We ran PBEsol+D3(BJ) on a (11-20)-oriented ZnHgTe2 surface (R3m) (t_film = 9.0 Å) and found that its electron affinity is 4.09 eV.
Measurements on TiO2 (phase not stated) find an electron affinity of 4.1 eV. We ran DFT-PBE on a (0 1 0)-oriented brookite titanium dioxide surface (t_film = 13.9 Å) and found that its electron affinity is 5.46 eV.
When a (11-20)-oriented SiGe surface (P-3m1) (9.9 Å slab, dangling bonds saturated with H) is calculated with DFT-PBE, the electron affinity is 3.47 eV.
When a (0 1 0)-oriented orthorhombic lanthanum tantalate surface (t_film = 22.0 Å) is calculated with DFT-PBE, the electron affinity is 2.82 eV.
We ran PBEsol+D3(BJ) on a sheet of LiBiCl4 (C2/m) (3 layers) and found that its electron affinity is 4.69 eV.
When the (100) surface of rutile GeO2 (P42/mnm) (15.6 Å film) is calculated with DFT (LDA), the electron affinity is 6.30 eV.
We ran DFT-PBE on the (010) surface of Cd2MnS3 (Imm2) (18.1 Å film) and found that its electron affinity is 4.35 eV.
When a (11-20)-oriented CdZn3O4 surface (P3m1) (t_film = 6.6 Å) is calculated with DFT (r2SCAN), the electron affinity is 4.66 eV.
We ran hybrid DFT (HSE06) on a two-dimensional crystal of Al2SeS (P63mc) (2-layer slab) (remark: doubtful) and found that its electron affinity is 3.88 eV.
We ran DFT-PBEsol on the (100) surface of KLaTi2O6 (I-42m) (10.9 Å film) and found that its electron affinity is 3.79 eV.
When the (110) surface of Ge (Ia-3) (7.5 Å film, hydrogen-capped) is calculated with PW91, the electron affinity is 3.97 eV.
We ran DFT (r2SCAN) on a two-dimensional crystal of Bi3SbSeTe5 (remark: doubtful) and found that its electron affinity is 4.53 eV.